First-principles data

CsNbTeO6 in Imma, neutral O vacancy, O-rich by DFT-PBEsol → E$_{f}$ 2.03 eV
InSi2N3 in Cmc21, neutral N vacancy, N-rich by DFT-r2SCAN → E$_{f}$ 3.17 eV
PbB$_{2}$O$_{4}$ in #56, $\mathrm{Va_{O}}^{0}$ center, oxygen-rich environment by DFT-r2SCAN → E$_{f}$ 5.59 eV
Gd$_{8}$Si$_{4}$O$_{19}$ in #1, $\mathrm{Va_{Si}}^{0}$ center, silicon-rich environment by DFT-r2SCAN → E$_{f}$ 4.16 eV
MgNiO2 in P4/mmm, neutral O vacancy, O-rich by r2SCAN+U → E$_{f}$ 5.26 eV
RbBa3Te3Br in P4/mmm, neutral Br vacancy, Br-rich by r2SCAN+rVV10 → E$_{f}$ 4.35 eV
Ti$_{2}$Pd$_{5}$ in #15, $\mathrm{Va_{Ti}}^{0}$ center, titanium-rich environment by DFT-r2SCAN → E$_{f}$ 2.68 eV
MgCdSe$_{2}$ in #122, $\mathrm{Va_{Se}}^{0}$ center, selenium-rich environment by r2SCAN+rVV10 → E$_{f}$ 3.46 eV
Hf$_{3}$NiPt$_{2}$AlSnSb in #44, $\mathrm{Va_{Ni}}^{0}$ center, nickel-rich environment by DFT-r2SCAN → E$_{f}$ 3.05 eV
LiTlAgInSe$_{4}$ in #82, $\mathrm{Va_{Ag}}^{0}$ center, silver-rich environment by r2SCAN+rVV10 → E$_{f}$ 1.09 eV
CaPbTe$_{2}$ in #141, $\mathrm{Va_{Te}}^{0}$ center, tellurium-rich environment by r2SCAN+rVV10 → E$_{f}$ 3.27 eV
Zn$_{2}$As$_{2}$O$_{7}$ in #15, $\mathrm{Va_{O}}^{0}$ center, oxygen-rich environment by DFT-r2SCAN → E$_{f}$ 2.01 eV
Ta$_{5}$NbIr$_{4}$Pt$_{2}$Al$_{4}$Sb$_{2}$ in #38, $\mathrm{Va_{Pt}}^{0}$ center, platinum-rich environment by DFT-r2SCAN → E$_{f}$ 2.08 eV
Cs$_{6}$Ag$_{3}$BiTa$_{2}$Te$_{12}$ in #15, $\mathrm{Va_{Ag}}^{0}$ center, silver-rich environment by r2SCAN+rVV10 → E$_{f}$ 0.78 eV
BaPt$_{2}$Au$_{3}$ in #191, $\mathrm{Va_{Pt}}^{0}$ center, platinum-rich environment by DFT-r2SCAN → E$_{f}$ 0.26 eV
rocksalt AgCl in #225, $\mathrm{Va_{Ag}}^{0}$ center, silver-rich environment by r2SCAN+rVV10 → E$_{f}$ 0.68 eV
Ru$_{2}$Nb$_{3}$O$_{10}$ in #136, $\mathrm{Va_{O}}^{0}$ center, oxygen-rich environment by DFT-r2SCAN → E$_{f}$ 4.39 eV
KBa$_{7}$Bi$_{2}$SbTe$_{3}$ in #1, $\mathrm{Va_{Te}}^{0}$ center, tellurium-rich environment by r2SCAN+rVV10 → E$_{f}$ 4.64 eV
Rb2Fe2SnSi5O16 in P1, neutral O vacancy, O-rich by r2SCAN+U → E$_{f}$ 2.47 eV
Be$_{3}$B$_{2}$N$_{4}$ in #186, $\mathrm{Va_{B}}^{0}$ center, boron-rich environment by DFT-r2SCAN → E$_{f}$ 6.07 eV
Mn$_{4}$TiN$_{5}$ in #139, $\mathrm{Va_{N}}^{0}$ center, nitrogen-rich environment by DFT-r2SCAN → E$_{f}$ 0.63 eV
AgGaSiS$_{4}$ in #82, $\mathrm{Va_{Ga}}^{0}$ center, gallium-rich environment by DFT-r2SCAN → E$_{f}$ 4.73 eV
TaNi$_{2}$Pd in #129, $\mathrm{Va_{Ni}}^{0}$ center, nickel-rich environment by DFT-r2SCAN → E$_{f}$ 1.65 eV
orthorhombic perovskite NdRuO$_{3}$, $\mathrm{Va_{O}}^{0}$ center, oxygen-rich environment by DFT-r2SCAN → E$_{f}$ 4.40 eV